Calculated properties

* aqueous cleavage of the Si-O bond of Si(CH3)(OH)2-OSiH3 (a cluster model of a low-k organosilicate) by water (helped by acetic acid), associative alternative to the lowest reaction path identified, at 1 M etchant with 3 more explicit waters: r2SCAN-D4/SMD//B3LYP-D4 (remark: this method missed its lab check) Gibbs energy barrier at 25 °C (largest rise from the reactants or any minimum reached first) 82.7 kJ/mol
* aqueous H2O2 oxidation of the Si–H bond in the SiGe model cluster SiH(GeH3)(OH)–H, 3 addl. explicit H2O, 1 M etchant, alt. path (not lowest found), stepwise oxidation: r2SCAN-D4/SMD//B3LYP-D4 (remark: this method missed its lab check) Gibbs energy barrier at 25 °C (largest rise from the reactants or any minimum reached first) 71.3 kJ/mol
* cleavage of the Si–Si bond in the Si cluster model SiF3-SiH3 by aqueous NH2O⁻, 1 M etchant, 3 more waters treated explicitly, associative channel: ωB97M-V/SMD//B3LYP-D4 (remark: this method missed its lab check) Gibbs energy barrier at 25 °C (largest rise from the reactants or any minimum reached first) 44.0 kJ/mol, log10 of the Eyring rate per bond in s⁻¹ (25 °C, 1 mol/L of etchant) 5.1
* Ga-As bond oxidation in an aqueous medium with HO2⁻ as the oxidant (GaAs represented by a Ga(OH)2(H2O)-AsH2 cluster), 3 addl. explicit H2O, 1 M etchant, alt. path (not lowest found), stepwise oxidation: PBE0-D3(BJ)/SMD//B3LYP-D4 (remark: this method missed its lab check; the metal has fewer neighbors than in many solids, so may react far more easily than its film; the metal may hold too few waters; ωB97M-V's barriers on metals are below measured ones) Gibbs energy barrier at 25 °C (largest rise from the reactants or any minimum reached first) 93.9 kJ/mol
* aqueous cleavage of the Si-O bond of Si(OH)2-O in the ring Si(OH)2O(SiH2O)4 (a cluster model of SiO2) by HF with HCl, associative route in 1 M pre-associated etchant with 3 extra explicit solvent waters, an alternative to the lowest-lying route located: PBE0-D3(BJ)/SMD//B3LYP-D4 (remark: this method missed its lab check) Gibbs energy barrier at 25 °C (largest rise from the reactants or any minimum reached first) 64.9 kJ/mol
* the aqueous cleavage of the Si-C bond of Si(OH)3-C6H5 (a cluster model of a low-k film, as made or after a plasma) by water, 3 further explicit waters, in pure water, direct path with no adduct: r2SCAN-D4/SMD//B3LYP-D4 (remark: this method missed its lab check) Gibbs energy barrier at 25 °C (largest rise from the reactants or any minimum reached first) 142.5 kJ/mol, log10 of the Eyring rate per bond in s⁻¹ (25 °C, in pure water) -12.2
* the aqueous cleavage of the Hf-O bond of Hf(OH)3-OAl(OH)2(H2O) (a cluster model of doped or mixed HfO2) by HF2⁻, 3 further explicit waters, etchant at 1 mol/L, a path on which the metal first binds the new group: LC-ωPBE-D3(BJ)/SMD//B3LYP-D4 (remark: this method missed its lab check; the metal has fewer neighbors than in many solids, so may react far more easily than its film; the metal may hold too few waters; ωB97M-V's barriers on metals are below measured ones; forms with a further bridge, which can be much lower, were left out) Gibbs energy barrier at 25 °C (largest rise from the reactants or any minimum reached first) 43.6 kJ/mol, log10 of the Eyring rate per bond in s⁻¹ (25 °C, 1 mol/L of etchant) 5.2
* cleavage of the Si–O bond by H3PO4 in water for the SiF3-OSiH3 cluster model of SiO2, 1 M etchant, 6 more waters treated explicitly, associative channel: PBE0-D3(BJ)/SMD//B3LYP-D4 (remark: this method missed its lab check) Gibbs energy barrier at 25 °C (largest rise from the reactants or any minimum reached first) 48.0 kJ/mol, log10 of the Eyring rate per bond in s⁻¹ (25 °C, 1 mol/L of etchant) 4.4